Simulation summary

Y2Fe3CoSi4 (space group P-4m2) by r²SCAN => mean net atomic charge of Y from Bader analysis 1.71 e, mean net atomic charge of Fe from Bader analysis -0.16 e, mean net atomic charge of Co from Bader analysis -0.69 e, mean net atomic charge of Si from Bader analysis -0.56 e
CsCu4S3 (space group P4/mmm) by r²SCAN => volume 19 Å3/atom
ZrFe2SiP (space group I4mm) by r²SCAN => intensity reflection coefficient at 450 nm 39 %, intensity reflection coefficient at 550 nm 42 %, intensity reflection coefficient at 633 nm 44 %, intensity reflection coefficient at 650 nm 45 %
C8H6N2O (space group P2_1/c) by HSE06 => calculated Eg 4.0 eV